Computed values

[La(C₂H₃O₂)(H₂O)₈]2+ (solvent: water), tricapped trigonal prismatic, singlet, ligand bound by 1 carboxyl O; ligand, in any protonation state: acetate by B3LYP-D4/C-PCM with no outer waters → bond length r(La–O) to the ligand's carboxyl group 2.588 Å, d_min(La–OH2) 2.646 Å, maximum La–O distance to coordinated water 2.690 Å
one Mg atom on free-standing monolayer 1T-ZrS2 with two S vacancies, one in each face and as close as they can be, where it lands by r2SCAN+rVV10 (remark: this method missed its lab check) → magnitude of z relative to the sheet midplane 1.98 Å
zincblende ZnS(110) surface with one H₂S adsorbed per surface Zn atom and 1/3 of the molecules dissociated to SH + H, band of the scissor of SH2 bonded to Zn (4 modes per cell), computational cell 1.2 nm² in area by r2SCAN+rVV10 → harmonic wavenumber of the lowest mode in the band 1158 1/cm, highest harmonic frequency in the band 1180 1/cm
nitrogen adatom on the clean TiN (100) surface, adsorbate surface density 0.86 × 10¹⁸ m⁻² by RPA@PBEsol//r2SCAN+rVV10 (remark: not checked against measurements; the program warned about an electronic state; a bond of the surface opens) → Ead (negative values indicate attraction to the surface) -3.47 eV
alpha-silicon nitride, tantalum substituting for silicon, 6c site, 4-fold coordinated by nitrogen, average site–N distance 1.74 Å by DD-RSH-CAM (remark: spin-orbit coupling matters here, and is left out; less sure for a partly filled d or f shell; the carriers may be the host's own; a charge may not be stable; this method missed its lab check) → charge-state transition level (3−/4−) referenced to the VBM 6.58 eV, charge-state transition level (3−/4−) under the CBM 0.67 eV
C at the Rh(111)/Ti(0001) coincidence interface, lowest-energy interstice, 1 solute/1.00 nm², 16:13 surface cells, 13.9° twist, 1.6% and 1.6% strain in Ti by r2SCAN (remark: not checked against measurements; an idealized interface, with no sites tried inside the Ti; a lower structure may exist) → impurity segregation energy, bulk Rh interstitial site as zero (negative = exothermic segregation) -0.62 eV
cobalt disilicide (Fm-3m, No. 225), tungsten at an interstitial site by r2SCAN + defect scattering theory (remark: not checked against measurements) → residual resistivity per atomic percent in the dilute limit 13.4 μΩ cm per at.%
clean Ru(0001) single-crystal surface, ordered monolayer of the phosphonic acid C6H7O3P (R-PO(OH)2 → RPO3* + H2, R = phenyl), grafting density 4.54 molecules/nm², 2 per simulation cell by rev-vdW-DF2 → mean number of adsorbate–substrate bonds 3 per molecule, average length of the bonds between the molecule's oxygen and surface ruthenium 2.04 Å
amorphous SiO₂ surface bearing 4.1 OH per square nanometre, etch step (*O)SiF3 + H2O(g) → *OH + SiF3(OH)(g) (H2O breaking the last Si-O back bond; once the site has reacted with 2 HF), four-coordinate silicon site, initial bond distances 1.57, 1.57 and 1.57 Å to fluorine and 1.59 Å to oxygen, 1.45 nm² cell by HSE06-D3(BJ)//r2SCAN+rVV10 (remark: not checked against measurements; one patch of a glass that a learned potential made; one site of one small amorphous model; the surface is metastable, as it has a lower form) → E_ads before reaction (negative = bound) -0.82 eV, reaction energy at infinite separation of both reactants and products 0.31 eV, ΔE (separated reactants → separated products, best site) 0.30 eV, reaction energy to the adsorbed products, referenced to the separated reactants, excluding desorption -0.37 eV, energy to desorb the gaseous product 0.68 eV
clean (110) surface of NiAl, O atom (bonded to C, and to 2 Al of the surface) of intact adsorbed HCHO, adsorbed at a surface density of 1.08 × 10¹⁴ per cm² by RPBE ΔSCF on r2SCAN+rVV10 geometries (remark: its lab check passed, but had no case like this) → O 1s core-level binding energy relative to EF (calibrated against one experimental peak) 531.21 eV
[In(H₂O)₆]^3+ + C₂H₂N₃^- <=> [In(C₂H₃N₃)(OH)(H₂O)₄]^2+ + H₂O (aqueous), ligand, in any protonation state: 1,2,3-triazole by PBE0-D3(BJ)/SMD//B3LYP-D4 with 12 explicit outer waters (remark: the same calculation in ωB97M-V/SMD missed its lab check; the method's mean absolute error on like measurements is 2.2 log units) → common logarithm of the equilibrium binding constant at 25 °C 7.5
zircon-type hafnium silicate, oxygen-site vacancy, charge +1, spin 1/2, about Cs symmetry, nucleus: Si with 3 O at 1.61 Å, with the most spin by r2SCAN on HSE06 geometries (remark: this charge is never the stable one) → net spin within the atom's Voronoi cell 0.527 electrons
α-antimony telluride, tantalum at an interstitial site, atoms exchanged with reservoirs of the pure elements by r2SCAN+rVV10 with HSE06 band edges (remark: an unsure finite-size correction; a lower state may be missing; not checked against measurements) → defect formation energy at mid-gap 1.87 eV, stable charge state q at midgap EF 2 e
interface between fcc Cu(111) and hcp Ru(0001) with 6.8 interfacial carbon atoms per nm², stack given from the bottom upwards, 13:12 matched surface cells, coherency strain up to 1.4%, azimuthal misorientation 16° between successive crystals' close-packed rows by LAK + Landauer transport (remark: the same calculation in r2SCAN missed its lab check on sharp joins of pure metals; an idealized interface) → area-normalized resistance 0.970 fΩ m², mean reflection coefficient for electrons arriving from the bottom Cu layer 47.4 %, average electron reflection coefficient, incident from the top Ru 66.3 %, area-normalized Landauer conductance 0.5855 ×10¹⁵ S/m²
Cl on O's site in amorphous In-Ga-Zn oxide (In:Ga:Zn = 4:1:1), at an O site originally bonded to Zn at 2.02 Å, In at 2.16 Å, In at 2.16 Å, In at 2.39 Å by HSE06 (relaxed in HSE06) (remark: a learned potential made the glass; not checked against measurements; one site in one model) → charge-state transition level (+/−) under the CBM -0.89 eV
wurtzite-type AlN with gallium substituted on 4.17% and lanthanum on 4.17% of the cation sites, relaxed lattice parameters and positions (zero stress), one Al₄₄Ga₂La₂N₄₈ SQS, no configurational averaging by r2SCAN (remark: the same calculation in r2SCAN+rVV10 missed its lab check) → ε∞,⊥ 4.47, electronic contribution-only relative permittivity ε∞,33, 3 ∥ c 4.62